Calculated properties

compound & space group & system & theory & remark & result \\
\hline
MoF2* dissociation to MoF* + F* on I/Mo(110) with 6.2 I atoms/nm² & - & simulation cell of 1.12 nm² in the surface plane & r2SCAN+rVV10//rev-vdW-DF2 & the same calculation in rev-vdW-DF2 missed its lab check on clean surfaces' barriers; the saddle has no imaginary mode on a rigid slab & activation energy from the adsorbed reactant 0.48 eV; reverse reaction barrier with respect to separately adsorbed products 0.62 eV; transition-state destabilization relative to the clean surface, both energies referenced to the gas (positive = less stable) 0.94 eV \\
amorphous ternary oxide containing gallium and zinc in a mole ratio of 1 to 2 & - & O atom (neighbours Ga at 1.87 Å (which has 3 O), Zn at 1.94 Å (4 O), Zn at 1.95 Å (3 O); 2.6 Å from the defect) at an O vacancy holding one H (charge 0; as H on metal; the missing O was bonded to 2 Ga and 1 Zn; nearest metals Zn at 1.9 Å, Ga at 2.0 Å, Ga at 2.0 Å, Zn at 2.5 Å and Ga at 3.3 Å) & LAK on r2SCAN geometries & not checked against measurements; a learned potential made the glass; it may ionize in a larger cell; this form is never the stable one in HSE06 & isotropic component of the ¹⁷O hyperfine tensor -45.6 MHz; smallest-magnitude principal value of the ¹⁷O hyperfine tensor -35.1 MHz; intermediate-magnitude principal value of the ¹⁷O hyperfine tensor -35.6 MHz; largest-magnitude principal component of the oxygen-17 hyperfine interaction -66.2 MHz \\
amorphous HfO2 bearing 6.7 fluorine atoms per square nanometer & - & reaction F* + RuO4 → RuO4F* (bound by one of its O in the place of that F), lateral cell area: 1.19 nm² & r2SCAN+rVV10 & one patch of a glass that a learned potential made; the slab has a lower form & product-state length of the newly formed Ru–F bond 2.34 Å; product-state length of the newly formed O–Hf bond 2.13 Å \\
bare Ru(0001) & - & reaction Hf(NMe2)4 → C8H23HfN4* + H* (by C-H scission; Hf(NMe2)4 = tetrakis(dimethylamido)hafnium) at a full inhibitor layer of benzotriazole (bound by benzotriazole → C6H5N3*; 1.9 per nm²), 1.57 nm² cell, gas at 10 Pa & transition-state theory on r2SCAN+rVV10 & not checked against measurements; with estimated vibrations & log10 of the pre-exponential factor for the reaction from the adsorbed state in s⁻¹ at 250 °C 13.1; log10 of the rate constant from the adsorbed state in s⁻¹ at 250 °C 5.2 \\
SeWS/SWSe bilayer of Janus WSSe in the AbA BcB configuration & - & bottom-up stacking notation, uppercase anions, clamped-ion calculation with symmetric dual-gate doping and 300 K carriers & rev-vdW-DF2 with spin-orbit coupling & not checked against measurements; rough if the carriers fill a light pocket & Fermi energy minus valence-band-edge energy at a sheet hole density of 3×10¹³ cm⁻² -90 meV; Fermi energy minus valence-band-edge energy at a sheet hole density of 1×10¹³ cm⁻² -20 meV; Fermi energy minus valence-band-edge energy at a sheet hole density of 0.3×10¹³ cm⁻² 23 meV; Fermi level relative to the conduction band minimum at an electron density of 0.3×10¹³ cm⁻² -49 meV; Fermi level relative to the conduction band minimum at an electron density of 1×10¹³ cm⁻² -13 meV; Fermi level relative to the conduction band minimum at an electron density of 3×10¹³ cm⁻² 30 meV \\
Cd3In & Pm-3m & (001) top surface, current in that plane and perpendicular to [100], single crystal with fully diffuse surfaces & PBEsol + a Boltzmann size-effect model & not checked against measurements; its bulk resistivity comes from a calculation that missed its lab check; the lattice has imaginary phonons at 295 K in one or more functionals & 295 K resistivity of a 5 nm-thick film 16.2 μΩ-cm; 295 K resistivity of a 10 nm-thick film 12.1 μΩ-cm; 295 K resistivity of a 20 nm-thick film 9.87 μΩ-cm \\
perovskite SrTiO3 with 1 Sn for Ti in 8 formula units & - & stress-free, space group R3, pseudocubic axes a ≤ b ≤ c & DFT-PBEsol & not checked against measurements; omits the quantum motion that keeps real SrTiO3 non-polar; includes local shifts around the defects & average polar displacement of Ti along a 0.057 Å; mean polar off-centring of titanium along the b axis 0.057 Å; average Ti polar off-centering along c 0.057 Å \\
the reaction 1/2 [RhCl(CO)2]2(g) + 1/4 Si2H6(g) → Rh(s) + 1/2 SiCl2(g) + 2 CO(g) + 3/4 H2(g) & - & - & optB88-vdW//rev-vdW-DF2 & this method missed its lab check, putting depositions too far uphill & ΔE_rxn (electronic) 1.47 eV; Gibbs free energy change at 200 °C for gaseous reactants and products each at 1 bar -0.33 eV; Gibbs free energy change at 300 °C for gaseous reactants and products each at 1 bar -0.67 eV; Gibbs free energy change at 400 °C for gaseous reactants and products each at 1 bar -1.00 eV \\
gas-phase ion-pair formation e⁻ + Hmmp → (CH3)2COH⁺ + CH2OMe⁻ (rearranged) + e⁻ & - & parent molecule: 1-methoxy-2-methyl-2-propanol & CCSD(T)//ωB97X-D3(BJ) & not checked against measurements & minimum energy thermochemically required for the reaction at 0 K 7.97 eV \\
Au1 Ge1 Na1 & Imm2, No. 44 & r2SCAN-relaxed structure, a < b < c & HSE06 + Boltzmann transport with a constant mean free path & not checked against measurements & transverse ordinary magnetoresistance Δρ/ρ0 (three-axis mean, B × mean free path = 100 T·nm) 0.69 %; transverse ordinary magnetoresistance Δρ/ρ0 (three-axis mean, B × mean free path = 1000 T·nm) 27 %; longitudinal orbital magnetoresistance Δρ/ρ at Bℓ = 100 T nm, averaged over three axes 0.44 %; longitudinal orbital magnetoresistance Δρ/ρ at Bℓ = 1000 T nm, averaged over three axes 15 % \\
low-density amorphous structure of InGaZnO4 at 5.24 grams per cubic centimetre & - & Ga atom (bonded to 4 O at 1.81 to 1.88 Å) (the 3rd highest in coupling of 4 such), no defects, quench #3 & r2SCAN with semicore states & such values missed their lab check; a learned potential made the glass & ⁷¹Ga quadrupolar coupling constant C_Q -13.1 MHz \\
clean (100)-oriented TiN surface & - & reaction [C5H7O2]* + Mo(NtBu)2(NMe2)2 → NMe2* + [C5H7O2]Mo(NtBu)2(NMe2)* (Mo(NtBu)2(NMe2)2 = bis(tert-butylimido)bis(dimethylamido)molybdenum) at a full inhibitor layer of acetylacetone (enol) (bound by Hacac → C5H7O2* + ½ H2; 3.4 per nm²), in-plane cell area 1.78 nm², pressure of the gas 10 Pa & transition-state theory on rev-vdW-DF2//r2SCAN+rVV10 & not checked against measurements; from a constrained structure, not a true saddle; its electronic state is in doubt; the final products' energy is unknown; with estimated vibrations & log10 of net reaction events per site per second at 150 °C, disregarding competing reactions -64.3; log10 of net reaction events per site per second at 250 °C, disregarding competing reactions -53.4; log10 of net reaction events per site per second at 350 °C, disregarding competing reactions -46.0 \\
Ir1 Zr1 & Cmcm, No. 63 & (100) surface orientation, [001] transport direction, no grain boundaries, purely diffuse surface scattering & r2SCAN + a Boltzmann size-effect model & not checked against measurements; its bulk resistivity comes from a calculation that missed its lab check & 295 K resistivity of a 5 nm-thick film 33.9 μΩ-cm; 295 K resistivity of a 10 nm-thick film 24.8 μΩ-cm; 295 K resistivity of a 20 nm-thick film 19.7 μΩ-cm \\
zinc-blende GeSi & F-43m & Fe on Si's site & r2SCAN with HSE06 band edges & less sure for a partly filled d or f shell; a charge may not be stable; this method missed its lab check & ε(-/2-) − Ev 0.95 eV; Ec − ε(-/2-) 0.15 eV \\
pristine (010) facet of Pnma NiSi (smallest lattice constant b) & - & O atom (bonded to H and C, and to Si of the surface) of intact adsorbed iPrOH, surface concentration Γ = 0.89 nm⁻² & PBEsol ΔSCF on r2SCAN+rVV10 geometries & its lab check passed, but had no case like this; the thin slab distorts; the surface is metastable, as it has a lower form & Fermi-referenced O 1s XPS binding energy calibrated to a single measured peak 533.83 eV \\
Si3H8* dissociation into SiH3SiHSiH3* and H* on the Si-terminated C49-TiSi2(021) surface (a < c < b) & - & - & r2SCAN+rVV10//rev-vdW-DF2 & not checked against measurements; an adsorbate has partly split & reaction energy E_rxn, non-interacting separate adsorbates -0.85 eV \\
In3 Ir1 & P4_2/mnm, No. 136 & relaxed using the r2SCAN functional & LAK + Boltzmann transport with a constant relaxation time & the same calculation in r2SCAN missed its lab check on Hall coefficients for a constant mean free path; the mean Hall coefficient's sign depends on the scattering that is assumed & 295 K ordinary Hall coeff. (low field, B along a, − for electrons, + for holes) -2.05 ×10⁻¹⁰ m³/C; low-field ordinary RH (295 K, H ∥ c) -24.6 ×10⁻¹⁰ m³/C; 295 K ordinary Hall coeff. (low field, avg. over directions, − for electrons, + for holes) -9.56 ×10⁻¹⁰ m³/C \\
single missing O atom in a stack of amorphous SiO2 between two TaN(001) electrodes with 4.0 further O atoms per nm² & - & mixed Si/Ta site (1 Si, 1 Ta), 2.0 Å from the electrode's outermost plane at interface 2, 8.0×10¹³ cm⁻² & LAK & one site in one model; only its sign was checked against measurements & ΔΦe, positive for increasing effective work function 0.12 eV \\
β-Si3N4(0001) (NH2: 6.0 nm⁻², NH: 6.0 nm⁻²) & - & band of the symmetric N-C stretch of CH3 bonded to N (mixed with the rock of CH3 bonded to N; 2 modes per cell) at the reacting site after the step N-H* + HfCp(NMe2)3 → N-Hf(C5H5)(NMe2)2* + HNMe2, lateral cell size 1.5 nm² & rev-vdW-DF2 & the product may have lower forms & ⟨d⟩ of the stretching bonds 1.457 Å \\
amorphous In-Ga-Zn oxide (In:Ga:Zn = 2:1:2) & - & In atom (bonded to 6 O; to 7 O without the defect; 3.26 Å from the defect) at interstitial H (charge +1; as a hydroxyl; nearest metals Ga at 2.3 Å, Ga at 2.5 Å, Zn at 2.7 Å, Ga at 3.3 Å and In at 3.3 Å) & HSE06 on r2SCAN geometries & such values missed their lab check, which had only other elements; a learned potential made the glass; includes a lasting rearrangement of the glass; the sign means little, as η is near 1 & ¹¹⁵In NQCC (C_Q) 139 MHz \\
ZnEt2 adsorbed on bare Cu(111) & - & coverage 0.67 per nm², intact & rev-vdW-DF2 & the same calculation in r2SCAN+rVV10 missed its lab check; at best metastable, as a reacted form is lower in r2SCAN+rVV10 & adsorption energy, defined as E(adsorbate/surface) − E(surface) − E(free adsorbate) -0.83 eV \\
an isolated pair of neutral As and Hg atoms & - & lowest electronic state found, the interaction energy over the bare nuclei's repulsion & scalar-relativistic r2SCAN & not checked against measurements & interatomic screening function at 2.4 Å separation 7.79e-06; interatomic screening function at 2.6 Å separation -8.11e-06; interatomic screening function at 2.8 Å separation -1.24e-05 \\
rutile GeO2 & P4_2/mnm, No. 136 & nitrogen substituting for oxygen adjacent to arsenic substituting for germanium, charge 0, atom: N with 1 As at 1.78 Å and 2 Ge at 1.85 to 1.86 Å, part of the defect & DFT-r2SCAN & - & ground-state partial charge on nitrogen from Bader analysis -1.51 e \\
Pt(111)/m-HfO2(010)/Pt(111) stack with an interstitial N & - & 1.2 Å from the outermost atomic plane of the electrode at interface 1, 9.4×10¹³ cm⁻² & LAK & one site in one model; run without spin; only its sign was checked against measurements & ΔΦe, positive for increasing effective work function 0.04 eV \\
quartz (SiO2) & P3_221, No. 154 & hafnium substituting for silicon adjacent to fluorine substituting for oxygen, charge -1, atom: F with 1 Hf at 1.97 Å and 1 O at 2.54 Å, part of the defect & DFT-r2SCAN & - & ground-state partial charge on fluorine from Bader analysis -0.77 e \\
amorphous indium gallium zinc oxide with an atomic ratio of In:Ga:Zn = 2:3:1 & - & Ga atom (bonded to 5 O and 1 H; to 5 O without the defect; 2.10 Å from the defect) at an O vacancy holding one H (charge -1; as H on metal; the missing O was bonded to 1 In, 2 Ga and 1 Zn; nearest metals Zn at 1.5 Å, Ga at 1.8 Å, Ga at 2.1 Å, Zn at 2.6 Å and In at 3.6 Å) & LAK on r2SCAN geometries & such values missed their lab check; a learned potential made the glass; metals trap two of the electrons, and in HSE06 such forms are almost never as stable as charge +1 & ⁷¹Ga quadrupolar coupling constant C_Q 21.2 MHz \\
LiIr & P-6m2 & - & RPBE + Boltzmann transport & the same calculation in r2SCAN missed its lab check & a-axis phonon-limited resistivity at 295 K 6.74 μΩ-cm; electron-phonon resistivity at 295 K along [001] 1670 μΩ-cm; orientationally averaged phonon-limited resistivity at 295 K 10.1 μΩ-cm \\
alpha-Ga2O3 & - & hydrogen interstitial & DD-RSH-CAM & - & shortest H–O bond length, q = +1 0.97 Å \\
F at an interstitial site in amorphous Ga-Zn oxide (Ga:Zn = 1:5 at. ratio) & - & fluoride site at q = -1, F–Zn bond lengths 1.98 and 2.05 Å, Fermi level at the CBM, referenced to ½F2 & HISS & a learned potential made the glass; not checked against measurements; one site in one model & charged-state formation energy (q = -1) -4.22 eV \\
ZB GaAs & - & gallium vacancy defect, charge state -2, total spin 1/2, approximate point group C3v & DFT-HSE06 & sensitive to the k-mesh & total spin population on the As atoms 0.87 electrons; total spin population on the Ga atoms 0.13 electrons \\
neutral Zr atom interacting with a neutral Ru atom in vacuum & - & energetically lowest electronic state obtained & scalar-relativistic r2SCAN & - & HOMO eigenvalue at an interatomic distance of 1.3 Å -3.50 eV; HOMO eigenvalue at an interatomic distance of 1.4 Å -3.59 eV; HOMO eigenvalue at an interatomic distance of 1.5 Å -3.72 eV; HOMO eigenvalue at an interatomic distance of 1.6 Å -3.86 eV; HOMO eigenvalue at an interatomic distance of 1.8 Å -4.12 eV; HOMO eigenvalue at an interatomic distance of 2 Å -4.39 eV \\
α-Al2O3 & R-3c & C on Al's site next to interstitial H, charge -1, spin 1/2, about C1 symmetry & DD-PBE0 on HSE06 geometries & this charge is never the stable one & total spin population on the Al atoms 0.02 electrons; total spin population on the C atoms 0.71 electrons; total spin population on the H atoms 0.03 electrons; total spin population on the O atoms 0.24 electrons \\